At the r2SCAN meta-GGA level, the (001) surface of Sc5Co2Ir [I4/mcm] shows an E_vac − EF of 3.54 eV.
At the r2SCAN meta-GGA level, orthorhombic Pt1 Sc2 (201) [Pnma, orthorhombic] shows an E_vac − EF of 3.08 eV.
According to r²SCAN+rVV10, the (01-11) surface of Sc3Cu2Ga [P-3m1] has an E_vac − EF of 3.18 eV.
According to r2SCAN meta-GGA, orthorhombic Ag3 O7 P2 (101) [Imma, orthorhombic] has an E_vac − EF of 6.14 eV.